DFT results

Task: estimate the r2SCAN+rVV10 result for the polar Pca2₁ phase of HfO2 with 6.25 cat.% La and compensating vacancies on 1.56% of O sites ((001) film at -2% biaxial strain, one quasi-random Hf30La2O63 cell, uniform polarization reversal through the tetragonal structure) (remark: the tetragonal structure is distorted).
Answer: average anion displacement during polarization switching, measured against the cations 0.545 angstrom and path-averaged effective charge of an anion -2.02 e

Task: estimate the r2SCAN+rVV10 result for the polar Pca2₁ phase of ZrO2 with 6.25 cat.% Nd and compensating vacancies on 1.56% of O sites ((111) film at -2% biaxial strain, one quasi-random Zr30Nd2O63 cell, uniform polarization reversal with the polar and spacer layers swapping roles).
Answer: average anion displacement during polarization switching, measured against the cations 0.547 angstrom and path-averaged effective charge of an anion -1.98 e

Task: estimate the r2SCAN+rVV10 result for wurtzite-structure Al0.75Sc0.25N containing 8.33 at.% calcium and 8.33 at.% hafnium relative to total cations (stress-free, one quasi-random Al28Sc12Hf4Ca4N48 cell, uniform polarization reversal through the layered hexagonal structure).
Answer: average anion displacement during polarization switching, measured against the cations 1.005 angstrom and path-averaged effective charge of an anion -3.05 e

Q: What does r2SCAN+rVV10 give for polar orthorhombic ZrO2 (space group 29) with a cation-site Ti fraction of 12.5% ((001) film at 0% biaxial strain, one quasi-random Zr28Ti4O64 cell, uniform polarization reversal with the polar and spacer layers swapping roles)?
A: The average anion displacement during polarization switching, measured against the cations is 0.524 angstrom and the path-averaged effective charge of an anion is -1.97 e.

Task: estimate the r2SCAN+rVV10 result for polar o-Hf0.5Zr0.5O2 co-doped on the cation sublattice with Y (12.5%) and Mo (6.25%) (stress-free, one quasi-random Hf13Zr13Y4Mo2O64 cell, uniform polarization reversal with oxygen crossing the cation planes, through Pbcm).
Answer: average anion displacement during polarization switching, measured against the cations 0.748 angstrom and path-averaged effective charge of an anion -2.04 e

Q: What does r2SCAN+rVV10 give for Pca21-phase ZrO2 with magnesium on 3.12% of its cation sites, 1.56% of its O sites vacant to compensate and a further 1.56% vacant without compensation (stress-free, one quasi-random Zr31MgO62 cell, uniform polarization reversal with oxygen crossing the cation planes, through Pbcm)?
A: The average anion displacement during polarization switching, measured against the cations is 0.716 angstrom and the path-averaged effective charge of an anion is -1.99 e.

Q: What does r2SCAN+rVV10 give for polar o-Hf0.5Zr0.5O2 co-doped on the cation sublattice with Sc (12.5%) and Mo (6.25%) (stress-free, one quasi-random Hf13Zr13Sc4Mo2O64 cell, uniform polarization reversal with the polar and spacer layers swapping roles)?
A: The average anion displacement during polarization switching, measured against the cations is 0.517 angstrom and the path-averaged effective charge of an anion is -1.95 e.

Q: What does r2SCAN+rVV10 give for layered Al-doped Pca2₁ ZrO2, Al on 6.25% of cation sites filling adjacent cation planes ⊥ b in turn, with compensating vacancies on 1.56% of O sites (stress-free, Zr30Al2O63 cell, uniform polarization reversal through the tetragonal structure)?
A: The average anion displacement during polarization switching, measured against the cations is 0.401 angstrom and the path-averaged effective charge of an anion is -1.98 e.

Q: What does r2SCAN+rVV10 give for wurtzite-structure AlN containing 4.17 at.% strontium and 4.17 at.% zirconium relative to total cations (stress-free, one quasi-random Al44Sr2Zr2N48 cell, uniform polarization reversal through the layered hexagonal structure)?
A: The average anion displacement during polarization switching, measured against the cations is 1.166 angstrom and the path-averaged effective charge of an anion is -2.98 e.

Task: estimate the r2SCAN+rVV10 result for wurtzite AlN with Mg on 16.7% of the cation sites and Hf on 16.7% of the cation sites ((0001) film at -1% biaxial strain, one quasi-random Al32Mg8Hf8N48 cell, uniform polarization reversal through the layered hexagonal structure).
Answer: average anion displacement during polarization switching, measured against the cations 1.164 angstrom and path-averaged effective charge of an anion -2.97 e

Q: What does r2SCAN+rVV10 give for Zr-substituted wurtzite ZnO (cation-site fraction 4.17%) with compensating cation vacancies (cation-site fraction 4.17%) (stress-free, one quasi-random Zn44Zr2O48 cell, uniform polarization reversal through the layered hexagonal structure)?
A: The average anion displacement during polarization switching, measured against the cations is 1.142 angstrom and the path-averaged effective charge of an anion is -1.97 e.